First-principles data

| Formula | Space group | Theory | CBM effective mass [m_e] |
|---|---|---|---|
| Na2LiInBr2Cl4 | No. 1 | r²SCAN+D3(BJ)-ATM | 0.81 |
| AuBiF4 | No. 141 | HSE06 | 1.71 |